At the ωB97M-V//r²SCAN+rVV10 level, amorphous SiO2 bearing 4.1 OH per nm², with adsorbed CH3F (coverage 0.69 per nm², intact) (remark: the same calculation in r2SCAN+rVV10 missed its lab check; one small patch, and a learned potential made the glass; the surface is metastable, as it has a lower form) shows an E_ads (negative for stable adsorption) of -0.52 eV.